First-principles data

Task: estimate the r²SCAN result for Cu2ZnGa (space group Fm-3m).
Answer: free-carrier plasma frequency 8.64 eV, RMS Fermi velocity 14.4 ×10⁵ m/s and ρ_0λ product 9.49 ×10⁻¹⁶ Ω m²

Q: What does r²SCAN give for YZrMo4 (space group F-43m)?
A: The free-carrier plasma frequency is 4.95 eV, the RMS Fermi velocity is 4.81 ×10⁵ m/s and the ρ_0λ product is 10.7 ×10⁻¹⁶ Ω m².